Within r2SCAN with HSE06 band edges, the Sn$_{\mathrm{In}}$ defect in Cu$_{2}$InBSe$_{4}$ (No. 82) (growth conditions giving the lowest defect formation energy) is found to have a formation energy with Fermi level at valence band top (charge +1) of 0.05 eV, a formation energy with Fermi level at valence band top (charge 0) of 1.19 eV and a formation energy with Fermi level at valence band top (charge -1) of 2.67 eV.

The N$_{\mathrm{Se}}$ defect in YMgAlSe$_{4}$ (No. 74) (8h site at (0, 0.01, 0.75), under the most favorable growth conditions for the defect) was studied in r2SCAN+rVV10 with HSE06 band edges (remark: further charges may be stable), where its formation energy with Fermi level at valence band top (charge 0) equals 3.04 eV and its formation energy with Fermi level at valence band top (charge -1) equals 3.45 eV.

The Sb$_{\mathrm{Sn}}$ defect in Cs$_{2}$Sn(NH$_{2}$)$_{6}$ (No. 147) (reservoirs: phases into which the host would decompose) was studied in r2SCAN+rVV10 with HSE06 band edges, where its formation energy with Fermi level at valence band top (charge +1) equals -1.00 eV and its formation energy with Fermi level at valence band top (charge -1) equals 5.61 eV.

The Al$_{\mathrm{i}}$ defect in CuAlBr$_{4}$ (No. 112) (reservoirs: phases into which the host would decompose) was studied in r2SCAN+rVV10 with HSE06 band edges (remark: further charges may be stable), where its formation energy with Fermi level at valence band top (charge +3) equals 1.87 eV, its formation energy with Fermi level at valence band top (charge +2) equals 2.65 eV, its formation energy with Fermi level at valence band top (charge +1) equals 3.27 eV, its formation energy with Fermi level at valence band top (charge 0) equals 5.75 eV and its formation energy with Fermi level at valence band top (charge -1) equals 9.05 eV.